First-principles data

FeAuSi2 in P4/mmm was studied in r²SCAN, where its mean atomic volume equals 14 Å³ per atom.
CoMn2O5 in Cc was studied in r²SCAN+U, where its mean atomic volume equals 9 Å³ per atom.
SrSn2Se5 in C2/c (spin-paired calculation) was studied in r²SCAN, where its mean atomic volume equals 29 Å³ per atom.
Mg2Ta2O7 in P-1 (no spin) was studied in r²SCAN, where its mean atomic volume equals 11 Å³ per atom.
Ba3RuO5 in P21/m was studied in r²SCAN, where its mean atomic volume equals 17 Å³ per atom.
Mo3GaC2 in P-6m2 was studied in r²SCAN, where its mean atomic volume equals 12 Å³ per atom.
Within r²SCAN, Ta4Si3 in Pbcm is found to have a mean atomic volume of 16 Å³ per atom.
MgGa2TiO6 in P-1 was studied in r²SCAN, where its mean atomic volume equals 11 Å³ per atom.